Be-substituted rocksalt MgO (3 Be_Mg per 16-f.u. cell), lowest arrangement found, stress-free, space group Cm, pseudocubic axes a ≤ b ≤ c, single domain at 0 K and fixed strain by LDA (remark: the same calculation in r2SCAN+rVV10 missed its lab check; r2SCAN+rVV10 misses the rise in permittivity seen in real (Be,Mg)O films) → smallest eigenvalue of the static dielectric tensor 8.74, middle principal value of the diagonalised static permittivity tensor 9.13, largest eigenvalue of the static dielectric tensor 9.64
Al-substituted rutile TiO₂ (8-f.u. supercell, 2 Al_Ti, 1 oxygen vacancy), lowest arrangement found, (101) film clamped to the lattice of RuO2, space group P1, the ideal rutile cell's axes, single domain at 0 K and fixed strain by r²SCAN+rVV10 with PBEsol's Born charges and ε∞ (remark: this method missed its lab check; undoped rutile TiO2 comes out much too soft) → smallest eigenvalue of the static dielectric tensor 27.8, middle principal value of the diagonalised static permittivity tensor 32.3, largest eigenvalue of the static dielectric tensor 67.6
rocksalt-structured SrO/BaO superlattice with (110) interfaces, 3 and 1 cation planes in turn, stress-free, space group Pmmm, pseudocubic axes a ≤ b, single domain at 0 K and fixed strain by GGA-PBEsol (remark: not checked against measurements) → smallest eigenvalue of the static dielectric tensor 29.7, middle principal value of the diagonalised static permittivity tensor 32.8, largest eigenvalue of the static dielectric tensor 47.7
Al-substituted rutile TiO₂ (16-f.u. supercell, 2 Al_Ti, 1 oxygen vacancy), lowest arrangement found, (110) film strained 50% of the way to the lattice of IrO2, space group Cm, the ideal rutile cell's axes a ≤ b, single domain at 0 K and fixed strain by GGA-PBEsol (remark: the same calculation in r2SCAN+rVV10 missed its lab check; the rutile cell can't hold a distortion that may lower it; for one orientation of the dopants; the cell is polar, so this may be a frozen ferroelectric's response; undoped rutile TiO2 comes out much too soft) → smallest eigenvalue of the static dielectric tensor 66.5, middle principal value of the diagonalised static permittivity tensor 79.5, largest eigenvalue of the static dielectric tensor 85.3
perovskite SrTiO₃ with 1 Ca substituting for Ti and 1 O vacancy per 8 formula units, lowest arrangement found, stress-free, space group P1, pseudocubic axes a ≤ b ≤ c, single domain at 0 K and fixed strain by LDA (remark: the same calculation in r2SCAN+rVV10 missed its lab check; a very soft mode makes the permittivity uncertain along one axis; the cell is polar, so this may be a frozen ferroelectric's response; omits the quantum motion that keeps real SrTiO3 non-polar) → smallest eigenvalue of the static dielectric tensor 58.3, middle principal value of the diagonalised static permittivity tensor 104, largest eigenvalue of the static dielectric tensor 133
Ruddlesden-Popper Sr3Ti2O7 with 4 Ca for Sr in 2 formula units, lowest arrangement found, stress-free, space group Cmc21, the ideal Ruddlesden-Popper cell's axes a ≤ b, single domain at 0 K and fixed strain by LDA (remark: the same calculation in r2SCAN+rVV10 missed its lab check; the cell is polar, so this may be a frozen ferroelectric's response) → smallest eigenvalue of the static dielectric tensor 26.5, middle principal value of the diagonalised static permittivity tensor 59.6, largest eigenvalue of the static dielectric tensor 84.3
rutile TiO2 with 2 La for Ti and 1 W for Ti in 8 formula units, lowest arrangement found, stress-free, space group P1, the ideal rutile cell's axes a ≤ b, single domain at 0 K and fixed strain by LDA (remark: the same calculation in r2SCAN+rVV10 missed its lab check; the rutile cell is partly reconstructed; undoped rutile TiO2 comes out much too soft) → smallest eigenvalue of the static dielectric tensor 15.4, middle principal value of the diagonalised static permittivity tensor 21.9, largest eigenvalue of the static dielectric tensor 39.9
4-formula-unit SrTiO₃ perovskite supercell with 1 Hf substituted for Ti, (001) film at -1% biaxial strain, space group P4, pseudocubic axes a ≤ b, single domain at 0 K and fixed strain by r²SCAN+rVV10 with PBEsol's Born charges and ε∞ (remark: this method missed its lab check; functionals give different space groups; for one orientation of the dopants; the cell is polar, so this may be a frozen ferroelectric's response; omits the quantum motion that keeps real SrTiO3 non-polar) → smallest eigenvalue of the static dielectric tensor 42.5, middle principal value of the diagonalised static permittivity tensor 361, largest eigenvalue of the static dielectric tensor 361
Ga-substituted rutile TiO₂ (8-f.u. supercell, 2 Ga_Ti, 1 oxygen vacancy), lowest arrangement found, (101) film clamped to the lattice of IrO2, space group P1, the ideal rutile cell's axes, single domain at 0 K and fixed strain by GGA-PBEsol (remark: the same calculation in r2SCAN+rVV10 missed its lab check; for one orientation of the dopants; undoped rutile TiO2 comes out much too soft) → smallest eigenvalue of the static dielectric tensor 53.6, middle principal value of the diagonalised static permittivity tensor 77.8, largest eigenvalue of the static dielectric tensor 118
SrHfO₃ perovskite, (001) film at 0% biaxial strain, space group Pnma, pseudocubic axes a ≤ b, single domain at 0 K and fixed strain by LDA (remark: not checked against measurements) → smallest eigenvalue of the static dielectric tensor 26.0, middle principal value of the diagonalised static permittivity tensor 28.3, largest eigenvalue of the static dielectric tensor 30.1
rutile TiO2 with 4 interstitial H and 1 Ti vacancy in 8 formula units, lowest arrangement found, stress-free, space group P1, the ideal rutile cell's axes a ≤ b, single domain at 0 K and fixed strain by GGA-PBEsol (remark: the same calculation in r2SCAN+rVV10 missed its lab check; the cell is polar, so this may be a frozen ferroelectric's response; undoped rutile TiO2 comes out much too soft) → smallest eigenvalue of the static dielectric tensor 60.6, middle principal value of the diagonalised static permittivity tensor 62.0, largest eigenvalue of the static dielectric tensor 102
periodic (101) heterostructure of rutile-structured TiO₂ and HfO₂, 1 and 1 cation planes in turn, stress-free, space group Pc, the ideal rutile cell's axes, single domain at 0 K and fixed strain by GGA-PBEsol (remark: the same calculation in r2SCAN+rVV10 missed its lab check; the cell is polar, so this may be a frozen ferroelectric's response; undoped rutile TiO2 comes out much too soft) → smallest eigenvalue of the static dielectric tensor 34.4, middle principal value of the diagonalised static permittivity tensor 43.3, largest eigenvalue of the static dielectric tensor 52.3